First-principles data

crystal	symmetry	theory	volume [Å³/atom]
ZrSi5C5Sn	P3m1	PBEsol	13.0